DFT results

Calculations on Ca2Ga2O5 [Ima2] (uniaxial strain ε = +2.4% along [010]) with PET-OMAD-S (machine-learned potential) yield a ΔE vs. the undeformed cell of 3.646 meV per atom and a uniaxial stress σ (positive in tension) of 4.038 GPa.

With r2SCAN, we obtain for ordered Hg0.4Cd0.6Se0.8Te0.2 [Imm2] (-1% (100) biaxial strain) a ΔE vs. the undeformed cell of 1.527 meV per atom and an average in-plane stress (tensile positive) of -0.724 GPa.